reaction Mo(cyclo[C(CH2)CHCHCHCHCH])(PhMe)* → Mo(PhMe)* + cyclo[C(CH2)CHCHCHCHCH]* on Mo(110)
functional: rev-vdW-DF2
remark: the saddle has no imaginary mode on a rigid slab; the barrier may be far too high, as the path may not begin at the reactant's lowest pose
Mo-C distance in the transition state (breaking bond): 3.10 Å
net Bader charge on the adsorbate in the transition state: -1.84 e
zero-point correction to the forward barrier: 0.02 eV